r2SCAN+rVV10 predicts that K2SnSe3 in P-1 has a ΔH<sub>f</sub> of -1.04 eV/atom.
r2SCAN+rVV10 predicts that the (0 0 1) monoclinic Er(OH)Se surface in No. 11 (remark: about 0.7 eV more on a face of like energy; 4f levels left out) has a CBM depth below vacuum (semi-local functional) of 2.08 eV and an ionisation potential from a semi-local functional of 4.60 eV.
RPA, on RPBE's structures gives the (0 0 1) tetragonal Rh<sub>4</sub>Zn<sub>3</sub>Al surface in No. 123 (sites: 1) an adsorption energy ΔE<sub>ads</sub> of S at the random-phase approximation (RPA) level of -2.51 eV.
r²SCAN predicts that the (111) surface of ZrTaN3 in Ibca has a ΔE<sub>ads</sub> of undissociated H<sub>2</sub> at the r²SCAN level of -0.16 eV.
r²SCAN gives Ba6CeO8 in Fm-3m an ε<sub>∞</sub> (r2SCAN) of 3.71.
QSGW with the vertex predicts that Mg2ZnS3 in Cc has a vertex-corrected QSGW band gap of 5.10 eV and an E<sub>g</sub>^dir (QSGW + vertex) of 5.10 eV.
r²SCAN predicts that double perovskite lanthanum zinc titanate has an incompressibility of 163 GPa.
r2SCAN+rVV10 predicts that the (100) surface of Ga2AlAsTe3 in Cm (remark: may be polar) has a specific surface energy of 0.57 J m⁻².